SrNiO₂ (space group Cmcm), (001) face, 3.7 Å thick by DFT-PBEsol => net magnetic moment 0.25 μB/atom